{"compound": "Mo2TeSeS2", "space_group": "#156", "method": "r2SCAN+rVV10", "remark": "metallic, and in good metals electrons carry most of the heat", "B/G": 1.52, "longitudinal speed of sound [km/s]": 3.96, "speed of sound (transverse waves) [km/s]": 2.34, "average acoustic velocity [km/s]": 2.59, "Debye temperature [K]": 283, "κ_min [W m-1 K-1]": 0.64}
{"compound": "Sr3SnN", "space_group": "#221", "method": "r2SCAN+rVV10", "average volume per atom [Å^3/atom]": 28}
{"compound": "Ba3MgSn2O9", "space_group": "P-3m1", "method": "DFT-r2SCAN", "average Bader charge of Ba [e]": 1.59, "average Bader charge of Mg [e]": 1.77, "average Bader charge of Sn [e]": 2.56, "average Bader charge of O [e]": -1.30}
{"compound": "Nb2GaN", "space_group": "#194", "method": "DFT-r2SCAN", "average volume per atom [Å^3/atom]": 14}
{"compound": "potassium metaarsenate", "space_group": "#19", "method": "DFT-r2SCAN", "formation energy per atom [eV atom⁻¹]": -1.7}
{"compound": "Mg4AuGe", "space_group": "P4/mmm", "method": "DFT-r2SCAN", "free-carrier plasma frequency [eV]": 5.18, "Fermi-surface rms average of v_F [×10⁵ m/s]": 8.41, "ρλ [×10⁻¹⁶ Ω m²]": 16.1, "ω_p,min [eV]": 5.14, "ω_p,max [eV]": 5.25, "product of resistivity and electron mean free path along the most favourable axis [×10⁻¹⁶ Ω m²]": 16.1}
{"compound": "LaAu11Zn", "space_group": "C2/m", "method": "DFT-r2SCAN", "formation energy per atom [eV atom⁻¹]": -0.3}
{"compound": "Sc2Pt2Sn", "space_group": "#127", "method": "DFT-r2SCAN", "main component V_zz of the EFG tensor at Sc [×10²¹ V/m²]": 4.20, "quadrupole asymmetry parameter for scandium": 0.28, "abs(C_Q) for Sc [MHz]": 22.3, "highest NQR transition frequency for Sc [MHz]": 4.75, "main component V_zz of the EFG tensor at Sn [×10²¹ V/m²]": 8.80, "quadrupole asymmetry parameter for tin": 0.00}
{"compound": "CaNi5Sn3", "space_group": "#63", "method": "DFT-r2SCAN", "real part of the relative permittivity at 633 nm": -3.9, "optical dielectric constant (imaginary part, 633 nm)": 15}
{"compound": "InGa5Al", "space_group": "#123", "method": "DFT-r2SCAN", "remark": "metallic, and in good metals electrons carry most of the heat", "B/G": 5.28, "longitudinal speed of sound [km/s]": 3.34, "speed of sound (transverse waves) [km/s]": 1.30, "average acoustic velocity [km/s]": 1.47, "Debye temperature [K]": 162, "κ_min [W m-1 K-1]": 0.45}
{"compound": "Rb2Mg(CO3)2", "space_group": "R-3m", "method": "r2SCAN shifted to the HSE06 gap", "n(E ⊥ c) at 589 nm": 1.66, "n (E ∥ c, λ = 589 nm)": 1.51}
{"compound": "CsMn2SnCl8", "space_group": "#147", "method": "r2SCAN+U+rVV10", "average volume per atom [Å^3/atom]": 28}
{"compound": "Sc2Zn16Ge", "space_group": "#160", "method": "DFT-r2SCAN", "elastic shear modulus [GPa]": 57.6, "modulus of elasticity in tension [GPa]": 144, "lateral contraction ratio ν": 0.25, "ρ_calc [g/cm^3]": 6.98, "hydrostatic bulk modulus [GPa]": 94.9, "universal anisotropy index (5G_V/G_R + K_V/K_R − 6)": 0.09}
{"compound": "PuOSe", "space_group": "P4/nmm", "method": "DFT-r2SCAN", "magnitude of m_s(Pu) with SOC [Bohr magnetons]": 3.58}
{"compound": "TiPd5Cu2", "space_group": "#55", "method": "DFT-r2SCAN", "n(Ti 3d) per atom summed over filled states": 2.7, "Ti 3d-band center vs. E_F (occupied states) [eV]": -3.04, "n(Pd 4d) per atom summed over filled states": 9.3, "Pd 4d-band center vs. E_F (occupied states) [eV]": -3.19, "n(Cu 3d) per atom summed over filled states": 9.7, "Cu 3d-band center vs. E_F (occupied states) [eV]": -2.59}
{"compound": "VFe9Al2", "space_group": "#123", "method": "DFT-r2SCAN", "Fermi-level density of states [per eV per atom]": 0.42}
{"compound": "CaCo12B6", "space_group": "R-3m", "method": "DFT-r2SCAN", "elastic shear modulus [GPa]": 111, "modulus of elasticity in tension [GPa]": 281, "lateral contraction ratio ν": 0.27, "ρ_calc [g/cm^3]": 7.22, "hydrostatic bulk modulus [GPa]": 206, "universal anisotropy index (5G_V/G_R + K_V/K_R − 6)": 0.19}
{"compound": "BaLaMg2", "space_group": "#123", "method": "DFT-r2SCAN", "elastic modulus c11 [GPa]": 31.0, "elastic modulus c12 [GPa]": 19.6, "elastic modulus c13 [GPa]": 18.3, "elastic modulus c44 [GPa]": 22.3, "elastic modulus c66 [GPa]": 27.2}
{"compound": "Ba2CuZrS5", "space_group": "#36", "method": "r2SCAN+rVV10", "d_NN(Cu–S) [Å]": 2.22, "d_NN(Zr–S) [Å]": 2.49, "d_NN(Ba–S) [Å]": 3.04}
{"compound": "La2Pt4Ga3Bi", "space_group": "#115", "method": "DFT-r2SCAN", "colour parameter L*": 78, "a* (CIELAB colour)": 3, "b* value": 11, "CIELAB chroma C*": 12}
{"compound": "KLi4AlO4", "space_group": "#14", "method": "DFT-r2SCAN", "elastic modulus c46 [GPa]": 4.0}
{"compound": "Mg2Zn", "space_group": "#62", "method": "DFT-r2SCAN", "reflectivity for light of wavelength 450 nm [%]": 86, "reflectivity for light of wavelength 550 nm [%]": 85, "reflectivity for light of wavelength 633 nm [%]": 85, "reflectivity for light of wavelength 650 nm [%]": 84}
{"compound": "LiTiPdGa", "space_group": "#216", "method": "DFT-HSE06", "calculated energy gap [eV]": 1.1}
{"compound": "Cs3Pb2(CO3)3I", "space_group": "C2/m", "method": "DFT-r2SCAN", "electron density-of-states effective mass [m0]": 2.6, "conduction band effective density of states N_c at room temperature [cm^-3]": 1.1e+20, "spacing of the two lowest CBs [eV]": 0.25, "effective mass of holes [m0]": 2.6, "hole density-of-states effective mass [m0]": 3.4, "VB effective density of states at room temperature [cm^-3]": 1.5e+20}